Calculated properties

Al6Ir7Mn3 in P4mm, #99 / r2SCAN meta-GGA / formation energy from the elements: -0.8 eV/atom
MnGe in P213, double counting: fixed, bands: r2scan, kelvin: 600 / r2SCAN+DMFT at 600 K with a fixed double counting / magnetic-ion character at the poorer band edge in DMFT, set to 0 if gapless or if a wide band determines the gap: 0.00 %
diindium pentatelluride(I) / r2SCAN+rVV10 / crystal density: 5.87 g/cm³ / formation energy ΔEcp relative to the most competing phases: -6 meV per atom / atomisation energy per atom: 2.85 eV/atom
O5Pd2TiTl in P4mm, #99 / r2SCAN meta-GGA / volume: 14 Å3/atom
MgTaO3 in I-4m2 / r2SCAN meta-GGA / volume: 12 Å3/atom
MgCO3·5H2O in P-1 / HSE06 hybrid DFT / calculated E_gap: 6.6 eV
Ga2Sn2O6(N2O2) in Pnnm / r2SCAN+rVV10 / net magnetization: 0.0 μB per atom
Nb13O15V2 in P4/mmm, #123 / r2SCAN meta-GGA / bulk modulus B: 247 GPa
Y2Te2S in Cmcm / r2SCAN+rVV10 / formation energy from the elements: -1.9 eV/atom
FeGaGe2 in P-3m1, #164 / r2SCAN meta-GGA / volume: 19 Å3/atom
La4NiTi2N7 in I4mm / r2SCAN meta-GGA / crystal density: 6.22 g/cm³ / formation energy ΔEcp relative to the most competing phases: 44 meV per atom / atomisation energy per atom: 6.01 eV/atom
Zr2WSe7 in P-3m1 / r2SCAN+rVV10 / crystal density: 6.10 g/cm³ / formation energy ΔEcp relative to the most competing phases: 348 meV per atom / atomisation energy per atom: 4.73 eV/atom / DOS at the Fermi level: 0.47 per eV per atom
IrLa2O6Pd in P21/c, #14 / r2SCAN meta-GGA / formation energy from the elements: -2.3 eV/atom
C2Mn6N in I41/amd, #141 / r2SCAN+rVV10 / net magnetization: 0.0 μB per atom
wolframite-type nickel tungsten oxide / r2SCAN+U / spin-spiral energy gain over the lowest collinear state: 0.0 meV per magnetic atom / fraction of the spin-twist energy cost canceled by competing exchange interactions: 5 % / angular deviation δθ from collinearity for the nearest twisted spin pair in the magnetic spiral: 0.00 ° / magnitude of the spin-spiral wave vector q: 0 ° per nm
CoCrFeMnN4 in Pc, #7 / r2SCAN meta-GGA / formation energy from the elements: -0.3 eV/atom